| Crystal | Space group | Case | Functional | Result |
|---|---|---|---|---|
| Al5InAs6 | P-31m, No. 162 | -1% strain applied along the [1-100] axis | PBEsol | lowest optical phonon at the zone centre (negative if imaginary) 60.01 cm⁻¹ |
| LaPdInGa2 | I-4m2 | - | r2SCAN | lowest optical phonon at the zone centre (negative if imaginary) 62.78 cm⁻¹ |
| Ga3AlP3Sb | R3m | - | PET-OMat-S (machine-learned potential) | lowest optical phonon at the zone centre (negative if imaginary) 46.46 cm⁻¹ |
| BaSrHf2O6 | R3, No. 146 | at p = 10 GPa | r2SCAN | lowest optical phonon at the zone centre (negative if imaginary) 120.5 cm⁻¹; mean electronic relative permittivity 3.837; long-wavelength refractive index (mean over directions) 1.959; birefringence (extraordinary less ordinary index) -0.076 |